- trigonal molybdenum sulfoselenide in P-3m1, No. 164, vacancy on the S sublattice ($\mathrm{V_{S}}$): r2SCAN+rVV10 with HSE06 band edges zero phonon line (hole capture at charge -1) 0.94 eV, relaxation energy (hole capture at charge -1) 0.06 eV, emission peak if radiative (hole capture at charge -1) 0.88 eV, emission width at 300 K (hole capture at charge -1) 0.13 eV
- trigonal tellurium in P3$_1$21, No. 152, N at a substitutional site ($\mathrm{N_{Te}}$): DD-RSH-CAM transition level above valence band (0/-1) 0.00 eV, transition level below conduction band (0/-1) 0.45 eV
- KHSe3 in P-1: r2SCAN+rVV10 calculated layer band gap 1.67 eV, calculated layer least direct gap 1.91 eV
- hexagonal LaNi$_4$B in P6/mmm, No. 191, (10-11) surface, La-terminated, with Ni beneath and, on the other side, Ni-terminated, with Ni and 2 Ni beneath: r2SCAN meta-GGA mean surface energy 1.79 J/m², mean tensile surface stress averaged over directions 1.9 N/m
- tetragonal hafnium(IV) silicate in I4$_1$/amd, No. 141, Si on the Hf site ($\mathrm{Si_{Hf}}$): HSE06 hybrid DFT (remark: the host may rearrange around Si_Hf(+2)) net spin moment (charge +2) 2 μB
- Al$_{3.75}$Fe$_{0.25}$C$_3$ in R-3m, No. 166, randomly mixed alloy: r2SCAN meta-GGA mean nearest neighbour distances (Al–C) 2.06 Å, mean nearest neighbour distances (Fe–C) 2.08 Å
- orthorhombic strontium trisulfide in Aea2, No. 41, S-site N ($\mathrm{N_{S}}$), 8b (0.14, 0.17, 0.64): r2SCAN+rVV10 with HSE06 band edges (remark: further charges may be stable) zero phonon line (electron capture at charge 0) 0.98 eV, relaxation energy (electron capture at charge 0) 0.44 eV, mean phonon energy (electron capture at charge 0) 48 meV, lower bound on the Huang Rhys factor (electron capture at charge 0) 9.3, classical barrier to nonradiative capture (electron capture at charge 0) 0.17 eV, emission peak if radiative (electron capture at charge 0) 0.54 eV
- monoclinic ZrCr$_5$P$_3$ in P2$_1$/m, No. 11, neutral vacancy on the P sublattice ($\mathrm{V_{P}}$), 2e (0.57, 0.25, 0.83), P-rich environment: r2SCAN meta-GGA formation energy 3.6 eV